{"formula": "L12 MgAg₃", "xc": "TASK", "remark": "not checked against measurements", "Fermi surface area summed over both spins [Å⁻²]": 35.2, "mean Fermi velocity [×10⁵ m/s]": 15.1, "density of states at the Fermi level [states/(eV atom)]": 0.256}
{"formula": "cubic Ag1 Li2 Sn1", "sg": "F4̄3m", "xc": "r2SCAN meta-GGA", "remark": "not checked against measurements", "Fermi surface area summed over both spins [Å⁻²]": 25.1, "mean Fermi velocity [×10⁵ m/s]": 10.8, "density of states at the Fermi level [states/(eV atom)]": 0.259}
{"formula": "CsCl-type ruthenium monosilicide", "xc": "LAK", "remark": "not checked against measurements", "Fermi surface area summed over both spins [Å⁻²]": 17.6, "mean Fermi velocity [×10⁵ m/s]": 12.1, "density of states at the Fermi level [states/(eV atom)]": 0.115}
{"formula": "L21 Ru₂NbAl", "xc": "TASK", "remark": "not checked against measurements; it has a gap in HSE06, so may be no metal", "Fermi surface area summed over both spins [Å⁻²]": 0.768, "mean Fermi velocity [×10⁵ m/s]": 3.44, "density of states at the Fermi level [states/(eV atom)]": 0.0214}
{"formula": "B27-titanium monoboride", "xc": "LAK", "remark": "not checked against measurements", "Fermi surface area summed over both spins [Å⁻²]": 29.0, "mean Fermi velocity [×10⁵ m/s]": 4.49, "density of states at the Fermi level [states/(eV atom)]": 0.433}
{"formula": "CrB-type vanadium monoboride", "xc": "GGA-PBEsol", "remark": "not checked against measurements", "Fermi surface area summed over both spins [Å⁻²]": 24.0, "mean Fermi velocity [×10⁵ m/s]": 4.56, "density of states at the Fermi level [states/(eV atom)]": 0.303}
{"formula": "B32 LiZn", "xc": "LAK", "remark": "not checked against measurements", "Fermi surface area summed over both spins [Å⁻²]": 36.3, "mean Fermi velocity [×10⁵ m/s]": 11.6, "density of states at the Fermi level [states/(eV atom)]": 0.286}
{"formula": "orthorhombic Nb1 Pd2", "sg": "Immm", "xc": "r²SCAN+SOC", "remark": "not checked against measurements", "Fermi surface area summed over both spins [Å⁻²]": 35.9, "mean Fermi velocity [×10⁵ m/s]": 6.16, "density of states at the Fermi level [states/(eV atom)]": 0.589}
{"formula": "hexagonal Cu3 Mg2 Si1", "sg": "P6₃/mmc", "xc": "r2SCAN meta-GGA", "remark": "not checked against measurements", "Fermi surface area summed over both spins [Å⁻²]": 20.9, "mean Fermi velocity [×10⁵ m/s]": 8.82, "density of states at the Fermi level [states/(eV atom)]": 0.211}
{"formula": "cubic Cu1 Pt7", "sg": "Fm3̄m", "xc": "RPBE", "remark": "not checked against measurements", "Fermi surface area summed over both spins [Å⁻²]": 59.8, "mean Fermi velocity [×10⁵ m/s]": 5.02, "density of states at the Fermi level [states/(eV atom)]": 1.40}
{"formula": "hexagonal tantalum diboride", "xc": "LAK", "remark": "not checked against measurements", "Fermi surface area summed over both spins [Å⁻²]": 53.7, "mean Fermi velocity [×10⁵ m/s]": 10.4, "density of states at the Fermi level [states/(eV atom)]": 0.314}
{"formula": "face-centered cubic lead", "xc": "r2SCAN meta-GGA", "remark": "not checked against measurements; the lattice has imaginary phonons at 295 K in one or more functionals", "Fermi surface area summed over both spins [Å⁻²]": 37.4, "mean Fermi velocity [×10⁵ m/s]": 14.9, "density of states at the Fermi level [states/(eV atom)]": 0.495}
{"formula": "tr6-calcium disilicide", "xc": "LAK", "remark": "not checked against measurements", "Fermi surface area summed over both spins [Å⁻²]": 5.86, "mean Fermi velocity [×10⁵ m/s]": 6.20, "density of states at the Fermi level [states/(eV atom)]": 0.139}
{"formula": "Ti3B4", "sg": "Immm", "xc": "RPBE", "remark": "not checked against measurements", "Fermi surface area summed over both spins [Å⁻²]": 21.7, "mean Fermi velocity [×10⁵ m/s]": 4.34, "density of states at the Fermi level [states/(eV atom)]": 0.333}
{"formula": "NiAs-type platinum monobismuthide", "sg": "P6₃/mmc", "xc": "r²SCAN+SOC", "remark": "not checked against measurements", "Fermi surface area summed over both spins [Å⁻²]": 28.1, "mean Fermi velocity [×10⁵ m/s]": 9.16, "density of states at the Fermi level [states/(eV atom)]": 0.455}
{"formula": "CsCl-type MgAg", "xc": "r²SCAN+SOC", "remark": "not checked against measurements", "Fermi surface area summed over both spins [Å⁻²]": 33.0, "mean Fermi velocity [×10⁵ m/s]": 14.0, "density of states at the Fermi level [states/(eV atom)]": 0.271}
{"formula": "FeB-type hafnium monosilicide", "xc": "r²SCAN+SOC", "remark": "not checked against measurements", "Fermi surface area summed over both spins [Å⁻²]": 7.61, "mean Fermi velocity [×10⁵ m/s]": 4.94, "density of states at the Fermi level [states/(eV atom)]": 0.172}
{"formula": "ruthenium", "xc": "HSE06 hybrid DFT", "remark": "not checked against measurements", "Fermi surface area summed over both spins [Å⁻²]": 65.7, "mean Fermi velocity [×10⁵ m/s]": 8.85, "density of states at the Fermi level [states/(eV atom)]": 0.649}
{"formula": "hexagonal molybdenum phosphide", "sg": "P6̄m2", "xc": "r2SCAN meta-GGA", "remark": "not checked against measurements", "Fermi surface area summed over both spins [Å⁻²]": 26.9, "mean Fermi velocity [×10⁵ m/s]": 7.06, "density of states at the Fermi level [states/(eV atom)]": 0.369}
{"formula": "B20 PtAl", "sg": "P213", "xc": "r2SCAN meta-GGA", "remark": "not checked against measurements", "Fermi surface area summed over both spins [Å⁻²]": 8.19, "mean Fermi velocity [×10⁵ m/s]": 6.31, "density of states at the Fermi level [states/(eV atom)]": 0.139}
{"formula": "LiCu2Si", "sg": "Fm-3m", "xc": "TASK", "remark": "not checked against measurements", "Fermi surface area summed over both spins [Å⁻²]": 33.2, "mean Fermi velocity [×10⁵ m/s]": 11.7, "density of states at the Fermi level [states/(eV atom)]": 0.207}
{"formula": "tetragonal calcium nickel nitride", "sg": "P4₂/mmc", "xc": "TASK", "remark": "not checked against measurements", "Fermi surface area summed over both spins [Å⁻²]": 22.1, "mean Fermi velocity [×10⁵ m/s]": 5.04, "density of states at the Fermi level [states/(eV atom)]": 0.400}
{"formula": "MnP-type nickel monosilicide", "xc": "TASK", "remark": "not checked against measurements", "Fermi surface area summed over both spins [Å⁻²]": 24.1, "mean Fermi velocity [×10⁵ m/s]": 7.95, "density of states at the Fermi level [states/(eV atom)]": 0.233}
{"formula": "D022 vanadium trialuminide", "case": "Strukturbericht D0_22", "xc": "r²SCAN+SOC", "remark": "not checked against measurements", "Fermi surface area summed over both spins [Å⁻²]": 3.28, "mean Fermi velocity [×10⁵ m/s]": 2.55, "density of states at the Fermi level [states/(eV atom)]": 0.196}